Simulation summary

orthorhombic Ga2AlNP2 (space group Imm2) / PBEsol / lowest zone-center optical phonon frequency (negative if imaginary) 88.56 cm⁻¹ / orientation-averaged phonon thermal conductivity at room temperature 27.34 W m-1 K-1 / mean κ_lat of the monoisotopic crystal at room temperature 27.96 W m-1 K-1
trigonal ordered ZnS0.5Te0.5 (space group P3m1), at 0.5 GPa / LDA / average electron effective mass 0.14 m_e